Simulation summary

tetragonal Mn$_2$Sr$_2$NCl$_5$ [P$\bar{4}$2$_1$m] | r2SCAN+U+rVV10 | heat of formation: -1.99 eV atom⁻¹
tetragonal TiMnO$_2$ [I4$_1$/amd] | r2SCAN+U | heat of formation: -2.23 eV atom⁻¹
rhombohedral MnGeO$_3$ (manganese metagermanate) [R3c] | r2SCAN | heat of formation: -1.80 eV atom⁻¹
SC16 gallium arsenide | r2SCAN | heat of formation: -0.29 eV atom⁻¹; vs expt.: GaAs (F-43m): formation enthalpy -71 kJ/mol, or -0.368 eV/atom (298 K)
monoclinic DyN2Zr3 [C2/c] | r2SCAN | heat of formation: -1.26 eV atom⁻¹
CuCdAlTe3 [Cm] | HSE06+D3 | heat of formation: -0.41 eV atom⁻¹
monoclinic FeVO$_5$P [C2/c] | r2SCAN+U | heat of formation: -2.33 eV atom⁻¹
tetragonal V$_2$MnK$_2$O$_7$ [P$\bar{4}$2$_1$m] | r2SCAN+U | heat of formation: -2.39 eV atom⁻¹
CsCl-type InLa | r2SCAN | heat of formation: -0.64 eV atom⁻¹
monoclinic HfPd$_2$O$_5$ [P2/m] | r2SCAN | heat of formation: -1.68 eV atom⁻¹
GaC3N5 [P2/m] | r2SCAN+rVV10 | heat of formation: -0.05 eV atom⁻¹
monoclinic Au$_6$CaSr$_8$O$_{12}$ [C2/m] | r2SCAN | heat of formation: -2.06 eV atom⁻¹